Simulation summary

- Ti2SnO4 (No. 12): r²SCAN+U+rVV10 theoretical density 5.11 g/cm3, ΔE vs. competing phases 201 meV atom⁻¹
- BiSbS (No. 164): r²SCAN+rVV10 theoretical density 7.02 g/cm3, ΔE vs. competing phases 32 meV atom⁻¹, crystal binding energy relative to isolated atoms 3.03 eV atom⁻¹, electronic DOS g(EF) 0.11 per eV per atom
- Cs4BiCu6SbF22 (Pm): r²SCAN+U theoretical density 4.86 g/cm3, ΔE vs. competing phases 25 meV atom⁻¹
- SrZr2NbN5 (No. 14): DFT (r2SCAN) theoretical density 5.32 g/cm3, crystal binding energy relative to isolated atoms 6.33 eV atom⁻¹
- Li6Cu5AuAs2OCl2 (No. 123): DFT (r2SCAN) theoretical density 5.45 g/cm3, crystal binding energy relative to isolated atoms 3.53 eV atom⁻¹, electronic DOS g(EF) 0.196 per eV per atom
- AgPtSe2 (No. 12): r²SCAN+rVV10 theoretical density 9.49 g/cm3, ΔE vs. competing phases 26 meV atom⁻¹, crystal binding energy relative to isolated atoms 3.98 eV atom⁻¹, electronic DOS g(EF) 0.16 per eV per atom
- CuAl2SbO6 (No. 2): r²SCAN+rVV10 theoretical density 5.57 g/cm3, ΔE vs. competing phases 60 meV atom⁻¹, crystal binding energy relative to isolated atoms 5.45 eV atom⁻¹
- CsAgFeCrV2O9 (No. 11): r²SCAN+U theoretical density 4.20 g/cm3, ΔE vs. competing phases 33 meV atom⁻¹
- CoPd5Ge3 (No. 160): DFT (r2SCAN) theoretical density 10.19 g/cm3, ΔE vs. competing phases 39 meV atom⁻¹, crystal binding energy relative to isolated atoms 4.50 eV atom⁻¹, electronic DOS g(EF) 0.28 per eV per atom
- LiHoCdP2 (No. 62): DFT (r2SCAN) theoretical density 5.65 g/cm3, ΔE vs. competing phases 158 meV atom⁻¹
- V5Ru2Pt3 (No. 65): DFT (r2SCAN) theoretical density 12.46 g/cm3, ΔE vs. competing phases 68 meV atom⁻¹, crystal binding energy relative to isolated atoms 5.77 eV atom⁻¹, electronic DOS g(EF) 0.62 per eV per atom
- La2TiAu4O2 (No. 68): DFT (r2SCAN) theoretical density 10.53 g/cm3, crystal binding energy relative to isolated atoms 5.19 eV atom⁻¹, electronic DOS g(EF) 0.198 per eV per atom
- CaMn4Fe3O12 (No. 204): DFT (r2SCAN) theoretical density 5.29 g/cm3, ΔE vs. competing phases 92 meV atom⁻¹, crystal binding energy relative to isolated atoms 5.14 eV atom⁻¹, electronic DOS g(EF) 0.27 per eV per atom
- Ga2B3 (P-3): DFT (r2SCAN) theoretical density 4.79 g/cm3, ΔE vs. competing phases 219 meV atom⁻¹, crystal binding energy relative to isolated atoms 4.63 eV atom⁻¹, electronic DOS g(EF) 0.15 per eV per atom
- SrLaFeMoO6 (No. 112): r²SCAN+U theoretical density 6.31 g/cm3, ΔE vs. competing phases 34 meV atom⁻¹
- BaMoO3 (No. 123): r²SCAN+U theoretical density 6.86 g/cm3, ΔE vs. competing phases -55 meV atom⁻¹ [measured: BaMoO3 (perovskite type, Pm-3m): density = 7.079 g/cm³ (X-ray cell volume)]
- Ni2Pd3 (No. 164): DFT (r2SCAN) theoretical density 10.68 g/cm3, ΔE vs. competing phases 27 meV atom⁻¹, crystal binding energy relative to isolated atoms 4.31 eV atom⁻¹, electronic DOS g(EF) 0.45 per eV per atom
- CsBaAs (No. 216): DFT (r2SCAN) theoretical density 4.27 g/cm3, ΔE vs. competing phases 173 meV atom⁻¹, crystal binding energy relative to isolated atoms 2.69 eV atom⁻¹
- Cs2Pb2O3 (I213): r²SCAN+rVV10 theoretical density 6.63 g/cm3, ΔE vs. competing phases -48 meV atom⁻¹, crystal binding energy relative to isolated atoms 3.76 eV atom⁻¹
- Cu2Pd3Te4 (No. 164): r²SCAN+rVV10 theoretical density 8.58 g/cm3, ΔE vs. competing phases 27 meV atom⁻¹, electronic DOS g(EF) 0.37 per eV per atom
- Cu2IBr (No. 156): DFT (r2SCAN) theoretical density 5.48 g/cm3, ΔE vs. competing phases 38 meV atom⁻¹, crystal binding energy relative to isolated atoms 2.85 eV atom⁻¹
- Tc4Os3Al (No. 25): DFT (r2SCAN) theoretical density 14.55 g/cm3, ΔE vs. competing phases 128 meV atom⁻¹, crystal binding energy relative to isolated atoms 6.72 eV atom⁻¹, electronic DOS g(EF) 0.77 per eV per atom
- KNa4PI2 (R-3m): DFT (r2SCAN) theoretical density 2.51 g/cm3, crystal binding energy relative to isolated atoms 2.39 eV atom⁻¹
- PbSnTe2 (No. 227): r²SCAN+rVV10 theoretical density 7.32 g/cm3, ΔE vs. competing phases 5 meV atom⁻¹, crystal binding energy relative to isolated atoms 3.28 eV atom⁻¹